the Si adatom on Si-terminated MnP-type RhSi(011), ideal cut, lowest-energy termination
functional: RPBE + transition-state theory with r2SCAN vibrations
remark: the same calculation in r2SCAN missed its lab check on pure metals' adatoms
log10 of the defect diffusivity along [100] in cm²/s at 300 °C: -13.1
log10(δD_s / cm³ s⁻¹) at 100 °C along [100], stoichiometric crystal: -32.2
log10(δD_s / cm³ s⁻¹) at 300 °C along [100], stoichiometric crystal: -24.2
log10(δD_s / cm³ s⁻¹) at 400 °C along [100], stoichiometric crystal: -22.0